formation of IrH(O)(PF3)3 and N2 from IrH(PF3)3 and N2O by gas-phase O-atom transfer
functional: ωB97M-V//ωB97X-D3(BJ)
remark: this method missed its lab check on transition metals' reaction enthalpies; a species has a lower, rearranged form; strong spin-orbit coupling is left out; a species is a high-lying triplet, not what would really form
ΔH_rxn at 298 K: -35.2 kJ mol⁻¹
reaction free energy ΔG at 100 °C and 1 bar: -35.6 kJ mol⁻¹
reaction free energy ΔG at 200 °C and 1 bar: -35.6 kJ mol⁻¹
reaction free energy ΔG at 300 °C and 1 bar: -35.7 kJ mol⁻¹
reaction free energy ΔG at 400 °C and 1 bar: -35.9 kJ mol⁻¹

the gas-phase protolysis Ta(NH2)2F3 + NH3 → Ta(NH2)3F2 + HF
functional: ωB97M-V//ωB97X-D3(BJ)
remark: this method missed its lab check on transition metals' reaction enthalpies
ΔH_rxn at 298 K: 89.1 kJ mol⁻¹
reaction free energy ΔG at 100 °C and 1 bar: 92.1 kJ mol⁻¹
reaction free energy ΔG at 200 °C and 1 bar: 92.5 kJ mol⁻¹
reaction free energy ΔG at 300 °C and 1 bar: 92.6 kJ mol⁻¹
reaction free energy ΔG at 400 °C and 1 bar: 92.4 kJ mol⁻¹

monoclinic zirconium(IV) oxide, Bi_Zr, charge 0, spin 1/2, about C1 symmetry, nucleus: O with 2 Zr at 2.03 to 2.14 Å and 1 Bi at 2.13 Å, 2.13 Å from the atom with the most spin
functional: r2SCAN on HSE06 geometries
remark: this charge is never the stable one
nuclear quadrupole coupling constant of ¹⁷O: -3.24 MHz
site spin magnetisation (Voronoi-cell integration): 0.110 electrons

Te diffusion along the coincidence interface of Rh(111) with Al-terminated α-Al2O3(0001), matched at 3:1 surface cells, rotated by 30°, Al2O3 strained by -2.2% and -2.2%
functional: GGA-PBEsol
remark: the same calculation in r2SCAN missed its lab check; an idealized interface; the cell's two interfaces act on each other across the thin layer
segregation energy relative to the most stable site in bulk Rh (negative = favourable): -0.79 eV

Ge(110) with a single hydrogen atom chemisorbed on each first-layer germanium atom, etch step (*Ge)(*GeH)GeF2 + H2O(g) → (*Ge)GeF2(OH) + *GeH2 (H2O breaking the Ge-Ge chain bond; once the site has reacted with 1 HF), cell area 1.36 nm²
functional: HSE06-D3(BJ)//r2SCAN+rVV10 with a ωB97M-V cluster correction
remark: r2SCAN+rVV10 missed its lab check on barriers
activation energy Ea with respect to the adsorbed reactant state: 1.74 eV
transition-state energy minus the sum of the isolated reactant energies: 1.44 eV
reverse activation barrier: 1.10 eV

Al3Ir (P63/mmc), free-standing 1.94 nm thick (10-10) film, 16 atomic layers, both faces Al-terminated
functional: r²SCAN
remark: partly reconstructed from the ideal cut
relaxed interlayer spacing d_1,2 (layers numbered from the top): 0.873 Å
relaxed interlayer spacing d_2,3 (layers numbered from the top): 1.440 Å
relaxed interlayer spacing d_3,4 (layers numbered from the top): 1.371 Å

(0001)-oriented wurtzite Al0.67Sc0.33N between shorted (111)-oriented platinum electrodes, 8 cation planes thick, ordered alloy with zigzag chains of the rarer cation, fcc Pt strained to fit the film, abrupt single-domain model, with Nb in place of the metal of the electrode's first plane at its top interface
functional: LDA on r2SCAN+rVV10 geometries
remark: not checked against measurements; an electrode reconstructed
interface-averaged electron Schottky barrier in the up-polarized state minus that in the down-polarized state: 0.17 eV
energy difference between polarization states (up minus down): 2.67 J/m2

reaction Ru(dmbd)(CO)3* → Ru(dmbd)(CO)2* + CO* on Al-terminated RuAl(100) precovered with 14.9 Al per nm², 1.61 nm² cell, dmbd: 2,3-dimethylbutadiene
functional: harmonic transition-state theory on rev-vdW-DF2
remark: this method missed its lab check on clean surfaces' barriers; the surface itself rearranges; an adsorbed state may be short-lived; the saddle has no imaginary mode on a rigid slab; the layer is metastable; the saddle is mainly another motion than the bond's breaking; may be too fast, as any rise to the separated fragments isn't counted
log10 of the forward rate coefficient in s⁻¹ at 200 °C: 4.3
log10 of the forward rate coefficient in s⁻¹ at 300 °C: 5.8
log10 of the forward rate coefficient in s⁻¹ at 400 °C: 6.8

antipolar orthorhombic (Pbca) Hf0.5Zr0.5O2 with La on 3.12% of the cation sites and F on 1.56% of the anion sites, stress-free, one quasi-random Zr16Hf15LaO63F cell
functional: HSE06 on r2SCAN+rVV10 geometries
remark: not checked against measurements
highest occupied level relative to that of the polar Pca2_1 phase, aligned at the anions: -0.03 eV
CBM relative to the polar Pca21 phase's CBM, anion-aligned: -0.18 eV

step Zn(N,N'-dimethylacetamidinate)(C2H5)* → Zn(C2H5)* + N,N'-dimethylacetamidinate* on Ni(111), Me-amd: N,N'-dimethylacetamidinate
functional: harmonic transition-state theory on r2SCAN+rVV10//rev-vdW-DF2
remark: the same calculation in rev-vdW-DF2 missed its lab check on barriers; no saddle was found on the path
lg(k_rev/s⁻¹) at 300 °C, site-normalised, unit coverages: 9.0
log10 of the reactive uptake coefficient per gas-surface collision at T = 300 °C: 0.0

monoclinic HfO2 (P21/c), La on Hf's site next to interstitial H, in its lowest form at each charge
functional: HSE
remark: not checked against measurements
relaxation volume of the defect with charge 0: 14.3 Å³
biaxial strain coefficient of the formation energy, (001) plane, tensile strain positive, charge state q = 0: -299 meV/%
strain derivative of the defect formation energy under uniaxial tension along [100], charge state 0: -94 meV/%

indium aluminum nitride InAl7N8 (Cm), Re_Al, ordered alloy, 4-fold N-coordinated 4b site, mean host bond length 1.90 Å, μ(Re) = -0.07 eV and μ(Al) = -3.06 eV with respect to the elements
functional: r2SCAN with HSE06 band edges
remark: an unsure finite-size correction; not checked against measurements
E_form at the VBM (q = +4): -2.58 eV
E_form at the VBM (q = +3): -2.37 eV
E_form at the VBM (q = -3): 17.46 eV

wurtzite AlN (P63mc), Mg on Al's site next to Mg on Al's site, in its lowest form at each charge
functional: HSE
remark: not checked against measurements
relaxation volume ΔV_rel of the -1 charge state, Fermi energy at the valence band edge: 10.0 Å³
ΔV_rel (q = -1, EF = EC): 3.0 Å³
biaxial strain coefficient of the formation energy ((001) plane, tensile strain positive) in charge state -1, Fermi energy at the valence-band maximum: -380 meV/%
dE_f/dε for uniaxial stress ∥ [100] (ε > 0 in tension, q = -1, EF = E_VBM, min. over orientations): -139 meV/%
upper limit over orientations of the formation energy vs. tensile strain slope, uniaxial stress along [100], charge -1, Fermi energy at the valence band edge: -133 meV/%

C vacancy with added 4 H near the interface of nitrided SiO2 on the polar faces of 4H-SiC, 3.8 Å into 4H-SiC from interface 1, Si face (0001) of 4H-SiC against nitrided SiO2
functional: TASK
remark: one site in one model; shallow levels aren't counted
thermodynamically stable charge state with EF at the 4H-SiC valence band maximum: 2 e
equilibrium charge state at EF = EC in 4H-SiC: 0.00 e

MgO (Fm-3m), Ar migration by the interstitial mechanism, path: the lowest for long-range travel, charge 0
functional: r²SCAN
remark: a rival form or path lies close; not checked against measurements
lowest principal value of the elastic dipole difference, saddle point minus orientation-averaged ground state (positive = expansive): -22.6 eV
second-largest eigenvalue of the migration dipole tensor P_sad − ⟨Pgs⟩, ground state averaged over its orientations, positive sign for dilation: 9.2 eV
largest eigenvalue of ΔPij = Pij(saddle) − ⟨Pij(ground state)⟩ averaged over orientations (positive for lattice expansion): 17.4 eV

amorphous Ga-Zn-O with Ga:Zn = 1:2, O atom (bonded to 4 Zn; 2.77 Å from the defect) at an O vacancy holding one H (charge -1; as H on metal; the missing O was bonded to 1 Ga and 3 Zn; nearest metals Ga at 1.7 Å, Zn at 1.9 Å, Zn at 2.1 Å, Zn at 2.3 Å and Ga at 3.5 Å)
functional: LAK on r2SCAN geometries
remark: such values missed their lab check; a learned potential made the glass; metals trap two of the electrons, and in HSE06 such forms are almost never as stable as charge +1; the sign means little, as η is near 1
¹⁷O quadrupolar coupling constant C_Q: 2.70 MHz